C_O + H near the interface of amorphous HfO2 on amorphous InGaZn4O7 (a-HfO2 side of interface 1, d = 0.2 Å) was studied in HSE (remark: one site in one model; one charge is only metastable; the glass itself may hold the carrier; the passivant doesn't stay bonded at the defect; includes a wider rearrangement of the stack; this method missed its lab check), where its trap energy ET − EV for the +5/+1 transition, with respect to the a-InGaZn4O7 valence band equals 2.97 eV and its trap energy ET − EV for the +3/+2 transition, with respect to the a-InGaZn4O7 valence band equals 3.25 eV.
W_Zn + H near the interface of amorphous Al2O3 on amorphous InGaZn4O7 (a-Al2O3 side of interface 1, d = 0.0 Å) was studied in r²SCAN (remark: one site in one model; one charge is only metastable; the glass itself may hold the carrier; the passivant doesn't stay bonded at the defect; includes a wider rearrangement of the stack; its depth differs with its charge; the same calculation in HSE06 missed its lab check), where its trap energy ET − EV for the +3/+2 transition, with respect to the a-InGaZn4O7 valence band equals 1.64 eV.